Simulation summary

formula  system  method  remark  result
4-atom Ag cluster on hydroxylated α-Al<sub>2</sub>O<sub>3</sub>(0001), with 15.3 bridging OH per nm²  lowest-energy isomer identified, without surface reaction  DFT (PBEsol)  the same calculation in r2SCAN+rVV10 missed its lab check  per-atom dissociation energy of the supported cluster into isolated adatoms 1.20 eV; E<sub>detach</sub> (one atom to an isolated adatom) 1.94 eV; ΔE per atom relative to bulk metal 1.44 eV; energy released per atom on forming the adsorbed cluster from free gas-phase atoms (positive if exothermic) 1.65 eV; splitting energy into 2-atom + 2-atom adsorbed clusters 0.96 eV
adsorbed nickel cluster of 4 atoms on clean TiN(100)  lowest-energy isomer identified, without surface reaction  RPBE  the same calculation in r2SCAN+rVV10 missed its lab check  per-atom dissociation energy of the supported cluster into isolated adatoms 0.83 eV; E<sub>detach</sub> (one atom to an isolated adatom) 1.39 eV; ΔE per atom relative to bulk metal 1.11 eV; energy released per atom on forming the adsorbed cluster from free gas-phase atoms (positive if exothermic) 3.02 eV; splitting energy into 2-atom + 2-atom adsorbed clusters 1.24 eV
a 2-atom Cu cluster on monolayer WSe2  lowest form found, unreacted with the surface  rev-vdW-DF2  the same calculation in r2SCAN+rVV10 missed its lab check  per-atom dissociation energy of the supported cluster into isolated adatoms 0.64 eV; E<sub>detach</sub> (one atom to an isolated adatom) 1.27 eV; ΔE per atom relative to bulk metal 1.95 eV; energy released per atom on forming the adsorbed cluster from free gas-phase atoms (positive if exothermic) 1.64 eV
cluster of 2 Au atoms on Cu(100)  lowest-energy isomer identified, without surface reaction  r2SCAN+rVV10  this method missed its lab check  per-atom dissociation energy of the supported cluster into isolated adatoms 0.07 eV; E<sub>detach</sub> (one atom to an isolated adatom) 0.14 eV; ΔE per atom relative to bulk metal -0.03 eV; energy released per atom on forming the adsorbed cluster from free gas-phase atoms (positive if exothermic) 3.85 eV
adsorbed nickel cluster of 4 atoms on clean AlN(10-10)  lowest-energy isomer identified, without surface reaction  HSE06+D3(BJ)//r2SCAN+rVV10  the same calculation in r2SCAN+rVV10 missed its lab check; the flat form isn't level  per-atom dissociation energy of the supported cluster into isolated adatoms 0.53 eV; energy released per atom on forming the adsorbed cluster from free gas-phase atoms (positive if exothermic) 3.02 eV; splitting energy into 2-atom + 2-atom adsorbed clusters -0.01 eV
cluster of 3 Ta atoms on Ir(111)  lowest-energy isomer identified, without surface reaction  RPBE  the same calculation in r2SCAN+rVV10 missed its lab check  per-atom dissociation energy of the supported cluster into isolated adatoms -0.36 eV; E<sub>detach</sub> (one atom to an isolated adatom) -0.57 eV; ΔE per atom relative to bulk metal 0.39 eV; energy released per atom on forming the adsorbed cluster from free gas-phase atoms (positive if exothermic) 7.08 eV
Bi_2 cluster on the clean distorted cubic TaN(100) surface  lowest-energy isomer identified, without surface reaction  r2SCAN+rVV10  this method missed its lab check; the slab's magnetism may be an artefact; a soft, vacancy-free slab, unlike the real crystal  per-atom dissociation energy of the supported cluster into isolated adatoms 0.29 eV; E<sub>detach</sub> (one atom to an isolated adatom) 0.57 eV; energy released per atom on forming the adsorbed cluster from free gas-phase atoms (positive if exothermic) 2.98 eV
a 5-atom Pt cluster on bare wurtzite ZnO(10-10)  lowest form found, unreacted with the surface  r2SCAN+rVV10  this method missed its lab check  per-atom dissociation energy of the supported cluster into isolated adatoms 1.38 eV; ΔE per atom relative to bulk metal 1.64 eV; energy released per atom on forming the adsorbed cluster from free gas-phase atoms (positive if exothermic) 4.47 eV
cluster of 6 Mo atoms on the bare monoclinic HfO<sub>2</sub>(-111) surface  lowest-energy isomer identified, without surface reaction  r2SCAN+rVV10  this method missed its lab check; rests on an intact structure that is metastable against reacting with the surface  per-atom dissociation energy of the supported cluster into isolated adatoms 2.52 eV; E<sub>detach</sub> (one atom to an isolated adatom) 3.30 eV
5-atom Ag cluster on CH<sub>3</sub>-terminated Si(111), with one CH<sub>3</sub> per top-layer Si atom  lowest-energy isomer identified, without surface reaction  rev-vdW-DF2  the same calculation in r2SCAN+rVV10 missed its lab check  per-atom dissociation energy of the supported cluster into isolated adatoms 1.23 eV; E<sub>detach</sub> (one atom to an isolated adatom) 1.55 eV; ΔE per atom relative to bulk metal 1.38 eV; energy released per atom on forming the adsorbed cluster from free gas-phase atoms (positive if exothermic) 1.39 eV; splitting energy into 3-atom + 2-atom adsorbed clusters 1.74 eV
5-atom Ir cluster on bare β-Si<sub>3</sub>N<sub>4</sub>(0001)  lowest-energy isomer identified, without surface reaction  DFT (PBEsol)  the same calculation in r2SCAN+rVV10 missed its lab check; the surface is metastable, as it has a lower form; the flat form isn't level  per-atom dissociation energy of the supported cluster into isolated adatoms 0.12 eV; E<sub>detach</sub> (one atom to an isolated adatom) -0.01 eV; ΔE per atom relative to bulk metal 1.39 eV; energy released per atom on forming the adsorbed cluster from free gas-phase atoms (positive if exothermic) 6.98 eV; splitting energy into 3-atom + 2-atom adsorbed clusters -0.97 eV
a 2-atom Al cluster on Ag(111)  lowest form found, unreacted with the surface  RPBE  the same calculation in r2SCAN+rVV10 missed its lab check  per-atom dissociation energy of the supported cluster into isolated adatoms 0.32 eV; E<sub>detach</sub> (one atom to an isolated adatom) 0.64 eV; ΔE per atom relative to bulk metal 0.81 eV; energy released per atom on forming the adsorbed cluster from free gas-phase atoms (positive if exothermic) 2.35 eV
a 5-atom Ta cluster on monolayer MoS2  lowest form found, unreacted with the surface  DFT (PBEsol)  the same calculation in r2SCAN+rVV10 missed its lab check; rests on an intact structure that is metastable against reacting with the surface  per-atom dissociation energy of the supported cluster into isolated adatoms 2.59 eV; E<sub>detach</sub> (one atom to an isolated adatom) 3.11 eV; ΔE per atom relative to bulk metal 2.68 eV; energy released per atom on forming the adsorbed cluster from free gas-phase atoms (positive if exothermic) 6.26 eV
cluster of 5 Rh atoms on Ru(0001)  lowest-energy isomer identified, without surface reaction  r2SCAN+rVV10  this method missed its lab check; the program warned about an electronic state  per-atom dissociation energy of the supported cluster into isolated adatoms 0.43 eV; ΔE per atom relative to bulk metal 0.45 eV; energy released per atom on forming the adsorbed cluster from free gas-phase atoms (positive if exothermic) 5.34 eV; splitting energy into 3-atom + 2-atom adsorbed clusters 0.99 eV
Rh 5-atom cluster on α-cristobalite SiO<sub>2</sub>(101) with 4.9 Cl per square nanometre  lowest-energy isomer identified, without surface reaction  rev-vdW-DF2  the same calculation in r2SCAN+rVV10 missed its lab check; may include a change of the surface itself; rests on an intact structure that is metastable against reacting with the surface; a cluster reacted with the surface in this method; the flat form isn't level  per-atom dissociation energy of the supported cluster into isolated adatoms 1.77 eV; E<sub>detach</sub> (one atom to an isolated adatom) 2.60 eV; ΔE per atom relative to bulk metal 2.69 eV; energy released per atom on forming the adsorbed cluster from free gas-phase atoms (positive if exothermic) 3.43 eV; splitting energy into 3-atom + 2-atom adsorbed clusters 4.75 eV
a 3-atom Rh cluster on Pt(111)  lowest form found, unreacted with the surface  r2SCAN+rVV10  this method missed its lab check; includes a change of the slab's own moment; the program warned about an electronic state  per-atom dissociation energy of the supported cluster into isolated adatoms 0.55 eV; E<sub>detach</sub> (one atom to an isolated adatom) 0.94 eV; ΔE per atom relative to bulk metal 1.07 eV; energy released per atom on forming the adsorbed cluster from free gas-phase atoms (positive if exothermic) 4.72 eV
a 3-atom Ta cluster on Al(111)  lowest form found, unreacted with the surface  r2SCAN+rVV10  this method missed its lab check  per-atom dissociation energy of the supported cluster into isolated adatoms 1.82 eV; ΔE per atom relative to bulk metal 2.19 eV; energy released per atom on forming the adsorbed cluster from free gas-phase atoms (positive if exothermic) 6.12 eV
cluster of 4 Co atoms on Rh(111)  lowest-energy isomer identified, without surface reaction  RPBE  the same calculation in r2SCAN+rVV10 missed its lab check  per-atom dissociation energy of the supported cluster into isolated adatoms 0.44 eV; E<sub>detach</sub> (one atom to an isolated adatom) 0.52 eV; ΔE per atom relative to bulk metal 0.72 eV; energy released per atom on forming the adsorbed cluster from free gas-phase atoms (positive if exothermic) 3.63 eV; splitting energy into 2-atom + 2-atom adsorbed clusters 1.06 eV
a 5-atom Cu cluster on Mo(110), with half a layer of O in threefold hollows (2×1)  lowest form found, unreacted with the surface  DFT (PBEsol)  the same calculation in r2SCAN+rVV10 missed its lab check; a larger cell may hold a lower, longer shape  per-atom dissociation energy of the supported cluster into isolated adatoms 0.25 eV; E<sub>detach</sub> (one atom to an isolated adatom) 0.25 eV; ΔE per atom relative to bulk metal 0.81 eV; energy released per atom on forming the adsorbed cluster from free gas-phase atoms (positive if exothermic) 3.26 eV
a 3-atom Pt cluster on W(110)  lowest form found, unreacted with the surface  RPBE  the same calculation in r2SCAN+rVV10 missed its lab check  per-atom dissociation energy of the supported cluster into isolated adatoms 0.02 eV; E<sub>detach</sub> (one atom to an isolated adatom) 0.10 eV; ΔE per atom relative to bulk metal -1.08 eV; energy released per atom on forming the adsorbed cluster from free gas-phase atoms (positive if exothermic) 5.91 eV
adsorbed molybdenum cluster of 3 atoms on clean GaN(10-10)  lowest-energy isomer identified, without surface reaction  r2SCAN+rVV10  this method missed its lab check; rests on an intact structure that is metastable against reacting with the surface  per-atom dissociation energy of the supported cluster into isolated adatoms 1.00 eV; E<sub>detach</sub> (one atom to an isolated adatom) 1.07 eV; ΔE per atom relative to bulk metal 2.38 eV; energy released per atom on forming the adsorbed cluster from free gas-phase atoms (positive if exothermic) 3.61 eV
a 4-atom Ru cluster on bare MgO(100)  lowest form found, unreacted with the surface  r2SCAN+rVV10  this method missed its lab check  per-atom dissociation energy of the supported cluster into isolated adatoms 2.09 eV; E<sub>detach</sub> (one atom to an isolated adatom) 2.88 eV; ΔE per atom relative to bulk metal 3.25 eV; energy released per atom on forming the adsorbed cluster from free gas-phase atoms (positive if exothermic) 3.42 eV; splitting energy into 2-atom + 2-atom adsorbed clusters 3.19 eV
adsorbed ruthenium cluster of 4 atoms on clean IrO<sub>2</sub>(110)  lowest-energy isomer identified, without surface reaction  RPBE  the same calculation in r2SCAN+rVV10 missed its lab check; may include a change of the surface itself; the thin slab distorts  per-atom dissociation energy of the supported cluster into isolated adatoms 1.23 eV; E<sub>detach</sub> (one atom to an isolated adatom) 2.35 eV
cluster of 2 Co atoms on Si<sub>0.5</sub>Ge<sub>0.5</sub>(100)-2×1 whose dimer atoms are all singly H-terminated  lowest-energy isomer located, incl. any surface reaction  HSE06+D3(BJ)//r2SCAN+rVV10  the same calculation in r2SCAN+rVV10 missed its lab check; an atom lies within the surface; includes the cost of raising sunken adatoms to the surface; it reacts with the surface, and a lower structure may well be missing; the program warned about an electronic state  per-atom dissociation energy of the supported cluster into isolated adatoms -0.34 eV
a 4-atom Mo cluster on bare tetragonal W2N(001), of the β-Mo2N type  lowest form found, unreacted with the surface  RPBE  the same calculation in r2SCAN+rVV10 missed its lab check; rests on an intact structure that is metastable against reacting with the surface; the surface is metastable, as it has a lower form  per-atom dissociation energy of the supported cluster into isolated adatoms 0.67 eV; E<sub>detach</sub> (one atom to an isolated adatom) 1.32 eV; ΔE per atom relative to bulk metal 1.15 eV; energy released per atom on forming the adsorbed cluster from free gas-phase atoms (positive if exothermic) 4.50 eV; splitting energy into 2-atom + 2-atom adsorbed clusters 1.80 eV
cluster of 2 Bi atoms on Ti(0001)  lowest-energy isomer identified, without surface reaction  DFT (PBEsol)  the same calculation in r2SCAN+rVV10 missed its lab check; the program warned about an electronic state; the slab's magnetism may be an artefact  per-atom dissociation energy of the supported cluster into isolated adatoms 0.05 eV; E<sub>detach</sub> (one atom to an isolated adatom) 0.10 eV; energy released per atom on forming the adsorbed cluster from free gas-phase atoms (positive if exothermic) 4.53 eV
Cu_5 cluster on the bare buckled-dimer Ge(100) surface in its p(2×2) cell  lowest-energy isomer identified, without surface reaction  DFT (PBEsol)  the same calculation in r2SCAN+rVV10 missed its lab check; an atom lies within the surface; may include a change of the surface itself; includes the cost of raising sunken adatoms to the surface  per-atom dissociation energy of the supported cluster into isolated adatoms 0.15 eV; E<sub>detach</sub> (one atom to an isolated adatom) 0.29 eV
Al_3 cluster on the clean W-terminated WC(0001) surface  lowest-energy isomer identified, without surface reaction  DFT (PBEsol)  the same calculation in r2SCAN+rVV10 missed its lab check  per-atom dissociation energy of the supported cluster into isolated adatoms 0.87 eV; E<sub>detach</sub> (one atom to an isolated adatom) 1.65 eV; ΔE per atom relative to bulk metal -0.49 eV; energy released per atom on forming the adsorbed cluster from free gas-phase atoms (positive if exothermic) 4.30 eV
Mg_6/graphene  lowest-energy isomer identified, without surface reaction  rev-vdW-DF2  the same calculation in r2SCAN+rVV10 missed its lab check; a larger cell may hold a lower, longer shape  per-atom dissociation energy of the supported cluster into isolated adatoms 0.26 eV; E<sub>detach</sub> (one atom to an isolated adatom) 0.45 eV; ΔE per atom relative to bulk metal 0.96 eV; energy released per atom on forming the adsorbed cluster from free gas-phase atoms (positive if exothermic) 0.42 eV; splitting energy into 4-atom + 2-atom adsorbed clusters 0.65 eV; splitting energy into 3-atom + 3-atom adsorbed clusters 1.15 eV